{"compound": "diamond cubic Si", "space_group": "Fd-3m", "system": "Se on Si's site next to Zn on Si's site, charge +1, spin 1/2, about Cs symmetry, nucleus: Si with 3 Si at 2.32 to 2.35 Å and 1 Zn at 2.40 Å, with the most spin, mean of 2 alike", "method": "r²SCAN on HSE06 geometries", "remark": "probably depends on the cell's size; the isotropic part lacks core polarization", "isotropic part of the ²⁹Si hyperfine tensor [MHz]": -45.1, "²⁹Si anisotropic hyperfine parameter b (with A∥ = a + 2b) [MHz]": -16.0}
{"compound": "sinoite (Si2N2O)", "system": "Cr(Si) defect, charge -2, spin 2, about C1 symmetry, nucleus: Si with 1 O at 1.64 Å and 3 N at 1.65 to 1.74 Å, 2.97 Å from the atom with the most spin", "method": "DD-PBE0 on HSE06 geometries", "remark": "the isotropic part lacks core polarization", "isotropic part of the ²⁹Si hyperfine tensor [MHz]": -4.84, "²⁹Si anisotropic hyperfine parameter b (with A∥ = a + 2b) [MHz]": -0.51}
{"compound": "4H-SiC", "space_group": "P6_3mc, #186", "system": "(Si(C)–Mg(Si)) defect complex, 4H polytype, charge -1, spin 1/2, on the quasi-cubic site of C and the quasi-cubic site of Si, about C3v symmetry, nucleus: Si with 3 Si at 2.17 Å and 1 Mg at 2.40 Å, part of the defect and with the most spin", "method": "PBEsol on HSE06 geometries", "remark": "the isotropic part lacks core polarization", "isotropic part of the ²⁹Si hyperfine tensor [MHz]": -253, "²⁹Si anisotropic hyperfine parameter b (with A∥ = a + 2b) [MHz]": -52.6}
{"compound": "hafnon (HfSiO4)", "system": "Cu(Hf) defect, charge +1, spin 2, about C1 symmetry, nucleus: Si with 4 O at 1.60 to 1.71 Å, 4.11 Å from the atom with the most spin", "method": "PBEsol on HSE06 geometries", "remark": "a lower, rearranged state exists; the isotropic part lacks core polarization", "isotropic part of the ²⁹Si hyperfine tensor [MHz]": 5.28, "²⁹Si anisotropic hyperfine parameter b (with A∥ = a + 2b) [MHz]": -0.34}
{"compound": "zircon-type ZrSiO4", "system": "(Y(Zr)–N(O)) defect complex, charge 0, spin 1, about Cs symmetry, nucleus: Si with 3 O at 1.58 to 1.60 Å and 1 N at 1.78 Å, 1.78 Å from the atom with the most spin", "method": "DD-PBE0 on HSE06 geometries", "remark": "the isotropic part lacks core polarization", "isotropic part of the ²⁹Si hyperfine tensor [MHz]": 25.1, "²⁹Si anisotropic hyperfine parameter b (with A∥ = a + 2b) [MHz]": -0.35}
{"compound": "cubic diamond (C)", "system": "(Si(C)–S(C)) defect complex, charge -1, spin 1/2, about Cs symmetry, nucleus: Si with 3 C at 1.72 to 1.73 Å and 1 S at 1.93 Å, part of the defect, 2.73 Å from the atom with the most spin", "method": "DD-PBE0 on HSE06 geometries", "remark": "the isotropic part lacks core polarization", "isotropic part of the ²⁹Si hyperfine tensor [MHz]": -33.1, "²⁹Si anisotropic hyperfine parameter b (with A∥ = a + 2b) [MHz]": -1.14}
{"compound": "rutile GeO2", "system": "(Si(Ge)–Ga(Ge)) defect complex, charge 0, spin 1/2, about Cs symmetry, nucleus: Si with 6 O at 1.74 to 1.84 Å, part of the defect, 1.84 Å from the atom with the most spin", "method": "DD-PBE0 on HSE06 geometries", "remark": "the isotropic part lacks core polarization", "isotropic part of the ²⁹Si hyperfine tensor [MHz]": 19.5, "²⁹Si anisotropic hyperfine parameter b (with A∥ = a + 2b) [MHz]": -0.49}
{"compound": "beta-Si3N4", "system": "vanadium substitutional on Si, charge -2, spin 3/2, about Cs symmetry, nucleus: Si with 4 N at 1.64 to 1.75 Å, 3.14 Å from the atom with the most spin", "method": "DD-PBE0 on HSE06 geometries", "remark": "the isotropic part lacks core polarization", "isotropic part of the ²⁹Si hyperfine tensor [MHz]": -6.57, "²⁹Si anisotropic hyperfine parameter b (with A∥ = a + 2b) [MHz]": 0.48}
{"compound": "alpha-quartz SiO2", "space_group": "P3_221, #154", "system": "(Na(i)–B(Si)) defect complex, charge +1, spin 1/2, about C1 symmetry, nucleus: Si with 4 O at 1.61 to 1.62 Å, 3.82 Å from the atom with the most spin", "method": "HSE06 hybrid DFT", "remark": "not fully relaxed; the isotropic part lacks core polarization", "isotropic part of the ²⁹Si hyperfine tensor [MHz]": 1.53, "²⁹Si anisotropic hyperfine parameter b (with A∥ = a + 2b) [MHz]": -0.48}
{"compound": "h-BN", "space_group": "P6_3/mmc, #194", "system": "(V(N)–Si(B)) defect complex, at the measured lattice, charge +1, spin 1/2, about C2 symmetry, nucleus: Si with 2 N at 1.71 Å, part of the defect, 2.21 Å from the atom with the most spin", "method": "HSE06 hybrid DFT", "remark": "the isotropic part lacks core polarization", "isotropic part of the ²⁹Si hyperfine tensor [MHz]": 135, "²⁹Si anisotropic hyperfine parameter b (with A∥ = a + 2b) [MHz]": -22.6}
{"compound": "zinc-blende Si0.5Ge0.5", "system": "Co(i) defect, an ordered alloy, charge 0, spin 3/2, about Td symmetry, nucleus: Si with 4 Ge at 2.40 Å, 4.61 Å from the atom with the most spin, mean of 12 alike", "method": "DD-PBE0 on HSE06 geometries", "remark": "the isotropic part lacks core polarization", "isotropic part of the ²⁹Si hyperfine tensor [MHz]": -3.09, "²⁹Si anisotropic hyperfine parameter b (with A∥ = a + 2b) [MHz]": -0.60}
{"compound": "wurtzite AlN", "space_group": "P63mc", "system": "Si on Al's site next to Ti on Al's site, charge +1, spin 1/2, about C1 symmetry, nucleus: Si with 4 N at 1.75 to 1.78 Å, part of the defect, 3.19 Å from the atom with the most spin", "method": "PBEsol on HSE06 geometries", "remark": "the isotropic part lacks core polarization", "isotropic part of the ²⁹Si hyperfine tensor [MHz]": -33.2, "²⁹Si anisotropic hyperfine parameter b (with A∥ = a + 2b) [MHz]": -1.52}
{"compound": "monoclinic HfO2", "space_group": "P2_1/c, #14", "system": "(Si(Hf)–S(O)) defect complex, charge -1, spin 1/2, on the O site with 4 Hf at a mean 2.20 Å, about C1 symmetry, nucleus: Si with 3 O at 1.66 to 1.70 Å and 1 S at 2.26 Å, part of the defect and with the most spin", "method": "DD-PBE0 on HSE06 geometries", "remark": "this charge is never the stable one; the isotropic part lacks core polarization", "isotropic part of the ²⁹Si hyperfine tensor [MHz]": -1276, "²⁹Si anisotropic hyperfine parameter b (with A∥ = a + 2b) [MHz]": -38.2}